Computed values

MoS2 (R3m), in the MoSe2 lattice
functional: PBEsol+DMFT
largest persistent d-electron local moment in the paramagnet: 0.000 Bohr magnetons
maximum equal-time d-shell moment: 1.745 Bohr magnetons